## zinc blende AlN with Sr on 8.33% of the cation sites and Si on 8.33% of the cation sites, stress-free, one quasi-random Al40Sr4Si4N48 cell
r2SCAN+rVV10 results
effective coordination of Al atoms: 3.9
mean interatomic distance from Al to its bonded neighbors: 1.899 Å
effective coordination of Si atoms: 3.9
mean interatomic distance from Si to its bonded neighbors: 1.786 Å
effective coordination of Sr atoms: 4.0
mean interatomic distance from Sr to its bonded neighbors: 2.340 Å

## halite-structured Al0.75Sc0.25N with a cation-site Ti occupancy of 8.33% and an anion-site C occupancy of 8.33%, stress-free, one quasi-random Al32Sc12Ti4C4N44 cell
r2SCAN+rVV10 results
effective coordination of Al atoms: 5.9
mean interatomic distance from Al to its bonded neighbors: 2.068 Å
effective coordination of Sc atoms: 5.9
mean interatomic distance from Sc to its bonded neighbors: 2.163 Å
effective coordination of Ti atoms: 5.7
mean interatomic distance from Ti to its bonded neighbors: 2.090 Å

## planar-constrained hexagonal h-AlN with 4.17% of the cations replaced by Mg and 4.17% by Ge, stress-free, one quasi-random Al44Mg2Ge2N48 cell
r2SCAN+rVV10 results
effective coordination of Al atoms: 4.7
mean interatomic distance from Al to its bonded neighbors: 1.946 Å
effective coordination of Mg atoms: 4.9
mean interatomic distance from Mg to its bonded neighbors: 2.061 Å
effective coordination of Ge atoms: 4.6
mean interatomic distance from Ge to its bonded neighbors: 1.927 Å

## non-polar orthorhombic HfO2 (space group Pbcn) co-doped with 6.25 cat.% Al and 6.25 cat.% Nb, clamped to the polar phase's (001) plane at -2% biaxial strain, in its own lowest orientation, one quasi-random Hf28Al2Nb2O64 cell
r2SCAN+rVV10 results
effective coordination of Al atoms: 5.8
mean interatomic distance from Al to its bonded neighbors: 1.949 Å
effective coordination of Hf atoms: 5.8
mean interatomic distance from Hf to its bonded neighbors: 2.075 Å
effective coordination of Nb atoms: 5.6
mean interatomic distance from Nb to its bonded neighbors: 1.979 Å

## layered hexagonal (held flat) AlN with Sr on 8.33% of the cation sites and Ti on 8.33% of the cation sites, stress-free, one quasi-random Al40Sr4Ti4N48 cell
r2SCAN+rVV10 results
effective coordination of Al atoms: 4.3
mean interatomic distance from Al to its bonded neighbors: 1.956 Å
effective coordination of Sr atoms: 5.0
mean interatomic distance from Sr to its bonded neighbors: 2.312 Å
effective coordination of Ti atoms: 4.8
mean interatomic distance from Ti to its bonded neighbors: 1.998 Å

## Si/C co-doped Al0.67Sc0.33N (2.08% Si on metal sites, 2.08% C on anion sites) constrained to the flat-layered hexagonal geometry, stress-free, one quasi-random Al31Sc16SiCN47 cell
r2SCAN+rVV10 results
effective coordination of Al atoms: 4.5
mean interatomic distance from Al to its bonded neighbors: 1.975 Å
effective coordination of Sc atoms: 4.8
mean interatomic distance from Sc to its bonded neighbors: 2.111 Å
effective coordination of Si atoms: 3.4
mean interatomic distance from Si to its bonded neighbors: 1.810 Å

## planar-constrained hexagonal h-AlN with 4.17% of the cations replaced by Zn and 4.17% by Ge, stress-free, one quasi-random Al44Zn2Ge2N48 cell
r2SCAN+rVV10 results
effective coordination of Al atoms: 4.6
mean interatomic distance from Al to its bonded neighbors: 1.944 Å
effective coordination of Zn atoms: 4.7
mean interatomic distance from Zn to its bonded neighbors: 2.056 Å
effective coordination of Ge atoms: 4.6
mean interatomic distance from Ge to its bonded neighbors: 1.924 Å

## zinc blende AlN with Ga on 4.17% of the cation sites and Y on 4.17% of the cation sites, stress-free, one quasi-random Al44Ga2Y2N48 cell
r2SCAN+rVV10 results
effective coordination of Al atoms: 4.0
mean interatomic distance from Al to its bonded neighbors: 1.896 Å
effective coordination of Y atoms: 4.0
mean interatomic distance from Y to its bonded neighbors: 2.178 Å
effective coordination of Ga atoms: 4.0
mean interatomic distance from Ga to its bonded neighbors: 1.952 Å

## layered hexagonal (held flat) AlN with Mg on 8.33% of the cation sites and Zr on 8.33% of the cation sites, clamped to the wurtzite phase's (0001) plane at -3% biaxial strain, one quasi-random Al40Mg4Zr4N48 cell
r2SCAN+rVV10 results
effective coordination of Al atoms: 3.2
mean interatomic distance from Al to its bonded neighbors: 1.773 Å
effective coordination of Mg atoms: 3.5
mean interatomic distance from Mg to its bonded neighbors: 1.918 Å
effective coordination of Zr atoms: 3.7
mean interatomic distance from Zr to its bonded neighbors: 1.973 Å

## zinc blende AlN with Ca on 16.7% of the cation sites and Sn on 16.7% of the cation sites, stress-free, one quasi-random Al32Ca8Sn8N48 cell
r2SCAN+rVV10 results
effective coordination of Al atoms: 3.9
mean interatomic distance from Al to its bonded neighbors: 1.908 Å
effective coordination of Sn atoms: 4.0
mean interatomic distance from Sn to its bonded neighbors: 2.069 Å
effective coordination of Ca atoms: 4.0
mean interatomic distance from Ca to its bonded neighbors: 2.265 Å

## Al-W co-doped m-HfO2 (P21/c), 6.25 cat% Al and 3.12 cat% W, stress-free, one quasi-random Hf29Al2WO64 cell
r2SCAN+rVV10 results
effective coordination of Al atoms: 5.2
mean interatomic distance from Al to its bonded neighbors: 1.939 Å
effective coordination of Hf atoms: 6.6
mean interatomic distance from Hf to its bonded neighbors: 2.118 Å
effective coordination of W atoms: 6.0
mean interatomic distance from W to its bonded neighbors: 1.953 Å

## planar-constrained hexagonal h-AlN with 8.33% of the cations replaced by Ca and 8.33% by Hf, clamped to the wurtzite phase's (0001) plane at +1% biaxial strain, one quasi-random Al40Ca4Hf4N48 cell
r2SCAN+rVV10 results
effective coordination of Al atoms: 3.6
mean interatomic distance from Al to its bonded neighbors: 1.862 Å
effective coordination of Ca atoms: 4.7
mean interatomic distance from Ca to its bonded neighbors: 2.177 Å
effective coordination of Hf atoms: 4.5
mean interatomic distance from Hf to its bonded neighbors: 2.045 Å

## Hf/C co-doped AlN (2.08% Hf on metal sites, 2.08% C on anion sites) constrained to the flat-layered hexagonal geometry, stress-free, one quasi-random Al47HfCN47 cell
r2SCAN+rVV10 results
effective coordination of Al atoms: 4.7
mean interatomic distance from Al to its bonded neighbors: 1.948 Å
effective coordination of Hf atoms: 4.9
mean interatomic distance from Hf to its bonded neighbors: 2.085 Å
effective coordination of N atoms: 4.7
mean interatomic distance from N to its bonded neighbors: 1.950 Å

## planar-constrained hexagonal h-AlN with 8.33% of the cations replaced by Mg and 8.33% by Ge, stress-free, one quasi-random Al40Mg4Ge4N48 cell
r2SCAN+rVV10 results
effective coordination of Al atoms: 4.6
mean interatomic distance from Al to its bonded neighbors: 1.947 Å
effective coordination of Mg atoms: 4.8
mean interatomic distance from Mg to its bonded neighbors: 2.062 Å
effective coordination of Ge atoms: 4.7
mean interatomic distance from Ge to its bonded neighbors: 1.929 Å

## zinc blende AlN with Li on 8.33% of the cation sites and Hf on 16.7% of the cation sites, stress-free, one quasi-random Al36Hf8Li4N48 cell
r2SCAN+rVV10 results
effective coordination of Al atoms: 3.9
mean interatomic distance from Al to its bonded neighbors: 1.897 Å
effective coordination of Li atoms: 3.7
mean interatomic distance from Li to its bonded neighbors: 2.058 Å
effective coordination of Hf atoms: 3.9
mean interatomic distance from Hf to its bonded neighbors: 2.035 Å

## P21/c monoclinic Hf0.5Zr0.5O2 with cation-site Al (3.12%) and anion-site H (1.56%), stress-free, one quasi-random Zr16Hf15AlO63H cell
r2SCAN+rVV10 results
effective coordination of Al atoms: 4.8
mean interatomic distance from Al to its bonded neighbors: 1.902 Å
effective coordination of Hf atoms: 6.7
mean interatomic distance from Hf to its bonded neighbors: 2.124 Å
effective coordination of Zr atoms: 6.7
mean interatomic distance from Zr to its bonded neighbors: 2.136 Å

## antipolar orthorhombic (Pbca) ZrO2 with Al on 3.12% of the cation sites and H on 1.56% of the anion sites, stress-free, one quasi-random Zr31AlO63H cell
r2SCAN+rVV10 results
effective coordination of Al atoms: 5.8
mean interatomic distance from Al to its bonded neighbors: 1.976 Å
effective coordination of Zr atoms: 6.8
mean interatomic distance from Zr to its bonded neighbors: 2.146 Å
effective coordination of H atoms: 3.0
mean interatomic distance from H to its bonded neighbors: 2.120 Å

## layered hexagonal (held flat) AlN with Si on 6.25% of the cation sites and compensating vacancies on 2.08% of the cation sites, clamped to the wurtzite phase's (0001) plane at -2% biaxial strain, one quasi-random Al44Si3N48 cell
r2SCAN+rVV10 results
effective coordination of Al atoms: 3.3
mean interatomic distance from Al to its bonded neighbors: 1.778 Å
effective coordination of Si atoms: 3.5
mean interatomic distance from Si to its bonded neighbors: 1.685 Å
effective coordination of N atoms: 3.2
mean interatomic distance from N to its bonded neighbors: 1.772 Å